DFT results

Task: estimate the r²SCAN result for Ni3ScGe2 [P6/mmm].
Answer: imaginary part of the interband dielectric function at 0.5 eV 28, imaginary part of the interband dielectric function at 0.75 eV 37, imaginary part of the interband dielectric function at 1 eV 28, imaginary part of the interband dielectric function at 1.25 eV 19, imaginary part of the interband dielectric function at 1.5 eV 19 and imaginary part of the interband dielectric function at 2 eV 14